HSE run on substitutional tungsten (W_Ga) near the interface in an amorphous Al2O3-on-InGaZnO4 stack, both layers amorphous, 0.6 Å deep in the a-InGaZnO4 layer measured from interface 2, bonded to 5 O (remark: one site in one model; one charge is only metastable; the glass itself may hold the carrier; not converged with the cell's size; an unsure charge correction) finished: (+3/+2) charge transition level above the VBM of amorphous InGaZnO4 = 2.99 eV, EC − Et (+3/+2, a-InGaZnO4) = -0.36 eV, (+3/+2) charge transition level above the VBM of amorphous Al2O3 = 2.86 eV, EC − Et (+3/+2, a-Al2O3) = 2.58 eV, (+2/0) charge transition level above the VBM of amorphous InGaZnO4 = 3.30 eV, EC − Et (+2/0, a-InGaZnO4) = -0.67 eV